Task: estimate the transition-state theory on ωB97M-V//r2SCAN+rVV10 result for the etch step (*Si)2(*SiH)SiH + MeOH(g) → (*Si)2(*SiH)Si(OCH3) + H2(g) (MeOH replacing H) on Si(100)(2×1)-H, one H atop each dimer atom (1.18 nm² surface cell) (remark: r2SCAN+rVV10 missed its lab check on barriers).
Answer: log10 of the rate of crossing the barrier in s⁻¹ (from the gas at 1 Torr, per free site, 25 °C) -19.7, log10 of the rate of crossing the barrier in s⁻¹ (from the gas at 1 Torr, per free site, 250 °C) -10.6, log10 of the rate of crossing the barrier in s⁻¹ (from the gas at 1 Torr, per free site, 600 °C) -5.6, log10 of the rate constant of crossing the barrier in s⁻¹ (from the adsorbed state, 25 °C) -14.4, log10 of the rate constant of crossing the barrier in s⁻¹ (from the adsorbed state, 250 °C) -3.3 and log10 of the rate constant of crossing the barrier in s⁻¹ (from the adsorbed state, 600 °C) 2.6